Relaxed structures from a DFT study of interstitial O at the threading screw (c-type) dislocation in GaN (P63mc)

They can include metastable forms and reference structures, such as a clean host or a free molecule. Learned potentials proposed many of the starting structures, and made any amorphous part.

The defect in the dipole's cell (Ga336N336O), relaxed in r2SCAN:
673
Lattice="17.5781 -19.2567 2.5678 20.6375 19.2567 -2.5087 0 0 10.3674" pbc="T T T"
N 15.414 13.245 -1.374
N 16.977 10.514 -1.328
N 23.309 10.569 -1.301
N 24.894 13.332 -1.286
N 20.138 10.552 -1.235
N 18.549 13.31 -1.172
N 21.721 13.326 -1.151
N 23.295 16.093 -0.98
Ga 13.749 8.68 -0.908
Ga 26.517 8.734 -0.889
N 20.122 16.081 -0.929
Ga 15.359 11.412 -0.782
Ga 15.342 5.941 -0.654
Ga 24.909 6.001 -0.686
Ga 16.944 8.688 -0.675
Ga 23.323 8.735 -0.667
Ga 24.923 11.48 -0.729
Ga 20.133 8.717 -0.594
Ga 18.536 11.456 -0.606
Ga 21.728 11.473 -0.59
Ga 18.539 5.958 -0.508
Ga 21.727 5.979 -0.516
Ga 16.939 14.201 -0.549
Ga 23.321 14.223 -0.501
Ga 23.314 3.24 -0.359
Ga 20.129 14.211 -0.445
Ga 16.948 3.21 -0.328
Ga 20.136 3.223 -0.284
N 4.252 3.241 -0.243
Ga 18.526 16.953 -0.217
Ga 21.709 16.964 -0.211
Ga 12.195 0.46 0.022
Ga 15.379 0.465 -0.009
Ga 18.558 0.469 -0.001
Ga 21.725 0.48 -0.001
N 32.814 3.23 0.03
N 7.496 3.228 0.063
N 9.263 0.388 0.237
Ga 2.637 2.29 0.241
Ga 23.371 -2.269 0.368
Ga 5.829 2.285 0.36
Ga 34.466 2.28 0.404
Ga 13.821 -2.283 0.482
N 9.051 5.945 0.506
N 31.222 5.964 0.482
Ga 26.559 -2.281 0.599
Ga 31.248 2.243 0.686
N 29.549 3.184 0.661
N 10.617 8.696 0.701
N 29.654 8.737 0.737
Ga 24.963 -5.036 0.775
N 8.946 -3.144 0.779
N 10.738 3.21 0.811
N 7.428 -5.922 0.922
Ga 12.24 -5.021 0.91
Ga 10.632 -2.243 0.941
Ga 9.05 2.383 0.877
Ga 7.393 5.028 0.878
Ga 32.875 5.034 0.858
N 28.057 5.977 0.924
N 12.219 5.939 0.976
N 13.789 8.691 1.047
Ga 10.648 -7.767 1.144
Ga 26.545 -7.829 1.083
N 26.481 8.741 1.067
Ga 28.094 -5.127 1.194
N 31.449 -3.312 1.178
N 29.932 -0.904 1.187
Ga 8.982 7.772 1.155
N 15.387 11.434 1.171
N 24.894 11.502 1.227
N 5.814 -3.163 1.321
N 26.422 3.262 1.314
Ga 29.701 5.021 1.313
N 15.367 5.918 1.302
N 24.874 5.992 1.268
N 16.96 8.685 1.279
N 23.3 8.738 1.287
N 18.546 11.468 1.348
Ga 9.061 -4.982 1.366
N 13.795 3.135 1.439
Ga 10.581 5.019 1.395
N 18.544 5.935 1.446
N 21.715 5.959 1.438
N 20.13 8.713 1.36
N 21.717 11.488 1.364
N 16.966 14.226 1.406
Ga 7.475 -7.767 1.5
Ga 29.735 -7.831 1.458
Ga 12.16 7.78 1.543
Ga 28.112 7.812 1.543
N 20.13 14.24 1.509
N 23.304 14.256 1.454
N 34.525 -3.175 1.553
Ga 29.684 -2.708 1.573
O 27.654 0.604 1.56
N 16.963 3.166 1.629
N 23.299 3.201 1.596
Ga 31.369 -5.143 1.719
N 7.165 -0.371 1.668
N 20.137 3.184 1.671
Ga 13.752 10.528 1.66
Ga 26.519 10.573 1.717
N 18.536 16.995 1.738
N 21.708 17.003 1.745
Ga 5.875 -5.029 1.789
N 4.173 -0.391 1.814
Ga 28.037 2.38 1.824
Ga 26.5 5.108 1.808
Ga 15.344 7.778 1.846
Ga 24.917 7.834 1.846
Ga 7.397 -2.252 1.893
N 1.049 -0.411 1.866
N 33.02 -0.374 1.901
N 36.134 -0.417 1.939
N 15.404 0.394 1.947
N 24.856 0.428 1.92
Ga 13.748 5.023 1.871
Ga 16.948 10.523 1.905
Ga 23.326 10.571 1.931
Ga 15.364 13.25 1.868
Ga 24.925 13.322 1.942
N 12.246 0.289 1.977
N 18.568 0.419 1.954
N 21.727 0.431 1.955
Ga 18.541 7.79 2.001
Ga 21.73 7.812 2.001
Ga 20.134 10.551 1.995
N 30.15 -0.095 2.103
Ga 12.225 2.217 2.055
Ga 16.945 5.04 2.098
Ga 23.323 5.073 2.073
Ga 18.536 13.289 2.058
Ga 21.728 13.307 2.079
Ga 4.251 -2.279 2.196
Ga 32.906 -2.297 2.19
Ga 24.905 2.332 2.245
N 2.628 2.353 2.198
Ga 20.137 5.054 2.159
Ga 23.319 16.059 2.247
N 15.408 -16.017 2.324
N 18.617 -16.018 2.262
N 17.009 -2.337 2.275
N 20.196 -2.327 2.254
N 23.39 -2.324 2.328
Ga 8.806 0.343 2.314
Ga 15.374 2.286 2.317
N 5.809 2.38 2.309
Ga 20.121 16.044 2.298
N 13.832 -2.361 2.434
Ga 18.553 2.3 2.392
Ga 21.732 2.313 2.383
N 34.476 2.357 2.37
N 17.007 -13.282 2.512
N 20.216 -13.282 2.517
N 18.609 -5.071 2.482
N 21.806 -5.067 2.528
N 18.61 -10.545 2.61
N 17.01 -7.81 2.632
N 20.211 -7.807 2.617
N 15.415 -5.08 2.585
N 26.622 -2.302 2.564
Ga 2.618 0.464 2.601
Ga 5.723 0.474 2.591
N 13.797 -13.278 2.665
N 23.426 -13.292 2.696
N 15.406 -10.545 2.69
N 21.816 -10.546 2.687
N 25.006 -5.05 2.732
Ga 16.993 -0.454 2.697
Ga 20.155 -0.446 2.694
Ga 23.304 -0.431 2.712
Ga 26.428 -0.396 2.709
Ga 34.594 0.449 2.72
Ga 37.698 0.458 2.687
N 31.312 2.557 2.671
Ga 17.023 -16.968 2.816
N 13.81 -7.814 2.798
N 23.412 -7.803 2.755
Ga 13.839 -0.46 2.753
Ga 31.739 0.734 2.827
N 8.966 2.27 2.833
N 7.422 5.058 2.831
N 32.879 5.154 2.813
N 25.014 -10.557 2.92
N 12.197 -10.536 2.916
N 12.229 -5.09 2.862
N 10.676 -2.422 2.9
N 26.597 -7.808 3.04
Ga 18.607 -3.202 2.974
Ga 21.788 -3.194 3.005
Ga 4.208 3.214 2.984
Ga 15.423 -14.216 3.138
Ga 18.611 -14.217 3.069
N 10.607 -7.768 3.101
Ga 15.438 -3.21 3.066
Ga 10.716 -0.536 3.11
N 9.03 7.763 3.112
Ga 21.794 -14.221 3.154
Ga 17.018 -11.465 3.244
Ga 20.202 -11.464 3.245
Ga 17.024 -5.959 3.204
Ga 20.203 -5.953 3.18
N 28.184 -5.062 3.158
Ga 24.985 -3.162 3.164
Ga 15.43 -8.714 3.346
Ga 18.612 -8.71 3.259
Ga 21.795 -8.707 3.324
Ga 23.385 -5.943 3.306
N 9.007 -4.989 3.327
Ga 7.379 3.178 3.277
Ga 32.947 3.303 3.261
N 29.64 5.058 3.27
Ga 13.83 -11.459 3.395
Ga 23.382 -11.472 3.407
N 29.78 -7.808 3.414
Ga 13.85 -5.972 3.386
Ga 12.299 -3.24 3.366
N 10.626 4.968 3.357
Ga 24.968 -8.719 3.542
N 7.43 -7.749 3.457
N 29.877 -2.501 3.496
N 12.202 7.748 3.501
N 28.066 7.807 3.5
Ga 12.236 -8.702 3.574
Ga 26.541 -5.962 3.615
N 13.787 10.525 3.615
Ga 10.646 -11.465 3.686
Ga 10.652 -5.931 3.729
N 31.407 -5.096 3.671
N 5.841 -4.977 3.747
Ga 8.978 5.921 3.731
Ga 31.294 5.967 3.706
N 26.484 10.572 3.673
Ga 28.146 -3.227 3.756
N 27.991 2.28 3.752
N 13.794 4.983 3.828
N 26.461 5.062 3.763
N 15.374 7.761 3.801
N 24.89 7.815 3.8
N 15.371 13.303 3.818
Ga 9.061 -8.69 3.904
Ga 28.144 -8.724 3.877
N 7.426 -2.17 3.852
Ga 29.672 3.225 3.854
Ga 10.57 8.693 3.928
N 16.962 10.535 3.858
N 20.133 10.557 3.949
N 23.307 10.57 3.884
N 24.891 13.333 3.898
Ga 9.077 -3.164 3.984
Ga 29.828 -0.651 4.013
N 12.24 2.175 4
Ga 10.563 3.134 4.003
N 23.302 5.046 4.027
N 18.55 7.78 3.954
N 21.72 7.8 3.954
Ga 29.7 8.73 3.965
N 18.537 13.319 4.013
N 21.715 13.329 4.034
Ga 29.735 -5.979 4.05
Ga 7.475 -5.927 4.15
N 32.953 -2.267 4.142
N 16.964 5.011 4.052
N 20.136 5.029 4.112
N 4.252 -2.232 4.152
N 24.876 2.291 4.201
Ga 12.152 5.927 4.203
Ga 28.11 5.981 4.155
N 23.288 16.096 4.204
N 15.38 2.246 4.271
N 18.555 2.265 4.346
N 21.725 2.277 4.337
Ga 13.747 8.693 4.275
Ga 26.518 8.735 4.295
N 20.108 16.088 4.255
Ga 31.351 -3.303 4.441
Ga 15.341 11.45 4.398
Ga 5.894 -3.175 4.546
N 5.85 0.535 4.524
Ga 26.512 3.261 4.533
Ga 15.342 5.946 4.529
Ga 24.916 5.996 4.5
Ga 16.938 8.701 4.508
Ga 23.323 8.734 4.518
Ga 24.921 11.48 4.455
N 20.151 -0.482 4.648
N 2.65 0.503 4.553
N 37.684 0.495 4.641
Ga 20.131 8.72 4.59
Ga 18.53 11.463 4.578
Ga 21.726 11.474 4.594
Ga 16.926 14.214 4.634
N 13.773 -0.509 4.709
N 16.971 -0.491 4.651
N 23.307 -0.477 4.666
N 26.41 -0.456 4.667
N 31.376 0.469 4.682
N 34.517 0.487 4.675
Ga 13.74 3.197 4.662
Ga 18.538 5.963 4.676
Ga 21.729 5.981 4.668
Ga 20.121 14.216 4.739
Ga 23.317 14.224 4.683
N 17.024 -16.912 4.774
Ga 34.507 -3.227 4.771
Ga 28.046 0.504 4.828
Ga 23.325 3.247 4.823
N 18.596 -3.226 4.929
Ga 7.506 -0.405 4.907
N 4.252 3.241 4.94
Ga 16.95 3.212 4.856
Ga 20.14 3.226 4.9
N 18.612 -14.169 5.023
N 15.389 -3.231 5.022
N 21.8 -3.223 4.962
Ga 4.261 -0.45 5.049
Ga 18.51 16.959 4.969
Ga 21.701 16.966 4.974
N 15.418 -14.165 5.094
N 21.804 -14.166 5.107
N 20.21 -5.963 5.134
N 25.014 -3.216 5.127
Ga 1.065 -0.461 5.099
Ga 32.923 -0.506 5.146
N 10.463 -0.406 5.091
Ga 24.876 0.524 5.147
N 17.011 -11.433 5.198
N 20.211 -11.435 5.198
N 18.611 -8.699 5.212
N 17.005 -5.962 5.158
Ga 36.104 -0.475 5.179
Ga 12.195 0.461 5.206
Ga 15.38 0.467 5.175
Ga 18.561 0.471 5.184
Ga 21.73 0.485 5.187
N 7.496 3.227 5.247
N 32.845 3.247 5.213
N 13.816 -11.411 5.349
N 15.408 -8.691 5.299
N 21.815 -8.703 5.278
N 13.794 -5.958 5.342
N 23.418 -5.963 5.263
N 12.164 -3.204 5.329
N 23.41 -11.45 5.36
N 9.262 0.387 5.422
Ga 2.637 2.289 5.426
Ga 15.445 -16.042 5.55
Ga 18.616 -16.043 5.491
N 12.198 -8.691 5.53
N 25.013 -8.722 5.497
Ga 17.003 -2.283 5.505
Ga 20.19 -2.278 5.482
Ga 5.829 2.285 5.543
N 10.608 -11.444 5.642
N 26.615 -5.962 5.57
Ga 23.376 -2.262 5.55
Ga 34.476 2.273 5.595
Ga 17.024 -13.291 5.742
Ga 20.2 -13.291 5.747
N 10.588 -5.929 5.689
Ga 18.609 -5.032 5.712
N 28.247 -3.166 5.7
Ga 13.822 -2.282 5.666
N 9.051 5.944 5.69
N 31.234 5.972 5.666
Ga 18.612 -10.538 5.841
N 28.195 -8.734 5.833
Ga 20.205 -7.785 5.847
Ga 15.424 -5.035 5.815
Ga 21.795 -5.028 5.758
Ga 26.553 -2.245 5.79
Ga 31.275 2.282 5.841
N 29.583 3.219 5.806
Ga 13.86 -13.259 5.896
Ga 23.378 -13.303 5.923
Ga 15.434 -10.528 5.921
Ga 21.794 -10.541 5.916
N 9.017 -8.69 5.86
Ga 17.021 -7.783 5.863
N 10.617 8.695 5.884
N 29.655 8.736 5.921
Ga 13.832 -7.784 6.029
Ga 23.388 -7.786 5.984
N 29.784 -5.961 6.004
Ga 24.975 -5.016 5.963
N 8.945 -3.143 5.963
N 10.738 3.21 5.995
Ga 24.977 -10.558 6.148
Ga 12.24 -10.532 6.143
N 7.426 -5.92 6.106
Ga 12.241 -5.02 6.094
Ga 10.632 -2.242 6.124
Ga 9.05 2.381 6.06
Ga 7.393 5.028 6.061
Ga 32.883 5.04 6.056
N 28.067 5.971 6.111
N 12.22 5.939 6.159
N 13.79 8.69 6.23
Ga 10.648 -7.764 6.328
Ga 26.563 -7.79 6.266
Ga 8.983 7.772 6.337
N 26.483 8.736 6.25
Ga 28.145 -5.001 6.378
N 31.344 -3.156 6.388
N 15.387 11.438 6.35
N 24.896 11.5 6.41
Ga 9.06 -4.981 6.55
N 5.811 -3.162 6.505
N 26.491 3.18 6.491
Ga 29.713 5.021 6.496
N 15.369 5.917 6.485
N 24.897 5.963 6.453
N 16.961 8.685 6.461
N 20.134 8.71 6.544
N 23.308 8.727 6.471
N 18.548 11.468 6.531
N 21.72 11.484 6.547
Ga 29.733 -7.796 6.641
N 13.797 3.134 6.623
Ga 10.581 5.019 6.578
N 18.548 5.932 6.63
N 21.726 5.95 6.622
N 16.968 14.234 6.589
N 23.305 14.254 6.638
Ga 7.474 -7.765 6.684
N 34.503 -3.162 6.731
Ga 12.161 7.779 6.726
Ga 28.113 7.807 6.727
N 20.133 14.239 6.692
Ga 29.731 -2.147 6.795
N 28.26 0.363 6.831
N 16.968 3.164 6.813
N 23.33 3.184 6.781
Ga 13.755 10.526 6.841
Ga 31.313 -5.037 6.889
N 7.162 -0.371 6.852
N 20.149 3.179 6.855
Ga 26.52 10.569 6.901
N 18.547 16.996 6.922
N 21.713 17.003 6.928
Ga 5.873 -5.029 6.973
N 4.165 -0.39 6.998
Ga 28.126 2.296 6.978
Ga 26.526 5.061 6.981
Ga 15.345 7.777 7.029
Ga 24.926 7.816 7.027
Ga 15.368 13.251 7.04
Ga 7.395 -2.252 7.077
N 1.025 -0.408 7.053
N 32.861 -0.369 7.1
N 36.067 -0.408 7.133
N 29.557 -0.242 7.143
N 15.409 0.394 7.131
N 18.582 0.418 7.139
N 21.766 0.424 7.142
N 24.967 0.409 7.106
Ga 13.749 5.023 7.055
Ga 16.949 10.522 7.086
Ga 23.33 10.564 7.113
Ga 24.926 13.32 7.125
N 12.248 0.288 7.161
Ga 12.227 2.217 7.239
Ga 18.543 7.788 7.184
Ga 21.735 7.807 7.184
Ga 20.136 10.549 7.179
Ga 18.538 13.29 7.241
Ga 16.948 5.039 7.282
Ga 20.143 5.05 7.342
Ga 23.335 5.06 7.257
Ga 21.73 13.304 7.262
N 18.618 -16.018 7.446
Ga 4.247 -2.279 7.38
N 20.204 -2.328 7.437
Ga 32.89 -2.284 7.382
Ga 24.941 2.311 7.442
N 2.62 2.352 7.381
Ga 23.322 16.058 7.43
N 15.412 -16.019 7.507
N 17.013 -2.337 7.459
N 23.408 -2.33 7.509
Ga 8.804 0.342 7.498
Ga 15.378 2.286 7.501
N 5.804 2.378 7.492
Ga 20.128 16.043 7.482
N 13.834 -2.361 7.617
Ga 18.56 2.299 7.576
Ga 21.749 2.308 7.566
N 34.443 2.349 7.551
N 17.009 -13.282 7.696
N 20.216 -13.282 7.701
N 18.611 -5.07 7.666
N 21.809 -5.066 7.712
N 18.611 -10.545 7.794
N 17.012 -7.808 7.816
N 20.212 -7.807 7.8
N 15.416 -5.079 7.768
N 26.637 -2.365 7.759
Ga 2.604 0.463 7.784
Ga 5.717 0.473 7.775
N 31.217 2.453 7.814
N 13.804 -13.273 7.853
N 23.426 -13.292 7.879
N 15.409 -10.543 7.875
N 21.816 -10.547 7.87
N 23.411 -7.806 7.938
N 25.005 -5.059 7.918
Ga 13.842 -0.46 7.937
Ga 17 -0.454 7.88
Ga 20.176 -0.446 7.877
Ga 23.362 -0.437 7.892
Ga 26.57 -0.448 7.874
Ga 34.477 0.451 7.899
Ga 37.659 0.457 7.868
Ga 31.291 0.555 7.863
Ga 17.025 -16.969 8.003
N 13.811 -7.812 7.982
N 12.23 -5.089 8.046
N 8.963 2.268 8.016
N 7.419 5.055 8.014
N 32.849 5.085 8.009
N 25.015 -10.558 8.102
N 12.201 -10.532 8.1
N 10.677 -2.422 8.084
N 26.6 -7.81 8.22
Ga 15.44 -3.209 8.25
Ga 18.612 -3.201 8.158
Ga 21.798 -3.192 8.188
Ga 4.203 3.211 8.167
Ga 15.425 -14.218 8.324
Ga 18.611 -14.217 8.253
Ga 21.794 -14.221 8.337
N 10.607 -7.767 8.285
N 28.206 -5.072 8.331
Ga 10.716 -0.536 8.293
N 9.026 7.755 8.295
Ga 17.019 -11.465 8.429
Ga 20.202 -11.464 8.429
Ga 18.613 -8.71 8.443
Ga 17.025 -5.958 8.388
Ga 20.205 -5.952 8.363
Ga 24.993 -3.174 8.364
Ga 32.862 3.199 8.435
Ga 15.431 -8.713 8.53
Ga 21.794 -8.709 8.507
Ga 23.385 -5.947 8.49
N 9.007 -4.989 8.51
Ga 12.3 -3.24 8.55
Ga 7.376 3.175 8.46
N 10.625 4.964 8.54
N 29.626 5.035 8.463
Ga 13.832 -11.457 8.582
Ga 23.382 -11.472 8.589
N 7.43 -7.751 8.641
N 29.783 -7.809 8.598
Ga 13.851 -5.971 8.57
Ga 24.97 -8.72 8.721
N 12.202 7.741 8.684
N 28.065 7.804 8.684
Ga 12.237 -8.7 8.758
Ga 26.553 -5.962 8.782
N 31.406 -5.084 8.838
N 29.918 -2.377 8.783
N 13.794 10.507 8.798
Ga 10.649 -11.461 8.87
Ga 10.653 -5.931 8.913
N 5.842 -4.978 8.931
Ga 28.205 -3.241 8.89
N 27.927 2.278 8.943
N 26.449 5.061 8.935
Ga 8.976 5.915 8.914
Ga 31.285 5.947 8.89
N 26.485 10.57 8.856
N 7.427 -2.171 9.036
N 13.794 4.98 9.012
N 15.378 7.754 8.985
N 24.889 7.815 8.981
Ga 9.061 -8.691 9.088
Ga 28.146 -8.724 9.058
Ga 29.619 3.206 9.062
N 18.555 7.772 9.137
N 21.722 7.797 9.137
Ga 10.568 8.68 9.112
Ga 29.7 8.724 9.148
Ga 29.746 -5.982 9.234
Ga 9.078 -3.164 9.168
N 12.239 2.173 9.184
Ga 10.562 3.131 9.186
N 16.965 5.008 9.236
N 23.3 5.039 9.21
Ga 7.476 -5.928 9.333
N 4.254 -2.232 9.335
N 32.982 -2.245 9.335
N 20.136 5.025 9.295
Ga 28.099 5.979 9.337
N 24.862 2.271 9.395
Ga 12.151 5.921 9.387
N 15.379 2.244 9.454
N 18.552 2.263 9.529
N 21.717 2.272 9.519
Ga 31.394 -3.304 9.609
Ga 29.853 -0.632 9.635
Ga 5.895 -3.175 9.73
N 2.653 0.504 9.735
N 5.851 0.536 9.707
Ga 26.472 3.282 9.73
N 16.969 -0.493 9.834
N 20.145 -0.486 9.829
N 23.295 -0.49 9.841
N 26.377 -0.537 9.821
N 34.534 0.502 9.847
N 37.691 0.499 9.82
N 31.415 0.551 9.812
Ga 13.739 3.195 9.846
N 13.772 -0.51 9.892
N 17.007 -16.913 9.958
Ga 34.52 -3.221 9.964
Ga 27.919 0.555 10.028
N 18.593 -3.228 10.112
N 21.795 -3.228 10.145
Ga 7.507 -0.404 10.09
N 18.605 -14.173 10.207
N 15.388 -3.232 10.206
Ga 4.263 -0.449 10.232
N 15.407 -14.176 10.278
N 21.799 -14.169 10.29
N 17.001 -5.966 10.342
N 20.205 -5.966 10.317
N 25.001 -3.238 10.324
Ga 1.068 -0.459 10.279
Ga 32.929 -0.46 10.295
Ga 36.11 -0.469 10.349
N 10.463 -0.407 10.273
Ga 24.87 0.491 10.328
N 17.006 -11.439 10.382
N 20.206 -11.439 10.381
N 18.607 -8.702 10.396
N 23.406 -5.975 10.446
N 23.404 -11.459 10.543
N 13.805 -11.435 10.535
N 15.403 -8.7 10.484
N 21.808 -8.709 10.461
N 13.793 -5.961 10.526
N 12.164 -3.205 10.513
Ga 15.417 -16.054 10.734
Ga 18.604 -16.047 10.674
N 12.196 -8.698 10.715
N 24.998 -8.743 10.677
N 26.578 -6.022 10.74
Ga 17.002 -2.284 10.688
Ga 20.187 -2.28 10.665
N 10.604 -11.459 10.827
N 28.178 -3.341 10.84
Ga 17.014 -13.298 10.925
Ga 20.195 -13.295 10.93
N 10.588 -5.932 10.872
Ga 18.606 -5.034 10.896
Ga 21.789 -5.032 10.94
Ga 18.607 -10.542 11.025
N 28.19 -8.751 11.016
N 9.018 -8.694 11.043
Ga 17.017 -7.788 11.047
Ga 20.2 -7.788 11.03
Ga 15.422 -5.037 10.999
Ga 13.834 -13.294 11.077
Ga 23.374 -13.309 11.106
Ga 15.424 -10.541 11.104
Ga 21.79 -10.546 11.1
Ga 13.83 -7.789 11.213
Ga 23.382 -7.795 11.167
N 29.788 -6 11.195
Ga 24.969 -10.572 11.331
Ga 12.236 -10.542 11.327
